Simulation summary

Compound; Space group; System; Method; Remark; FWHM at 0 K of the luminescence from hole capture by a centre of charge 0 [eV]
monoclinic hafnium dioxide; P2₁/c, #14; C-La pair (CO–LaHf), on the O site with 3 Hf neighbours at a mean 2.08 Å, net spin 2 μB at charge +1 and 1 μB at charge 0, in a metastable form at charge 0; DD-r2SCAN; "it has rearranged away from the named sites; one charge is never the lowest (negative U); the host also self-traps holes; such values missed their lab check"; 0.54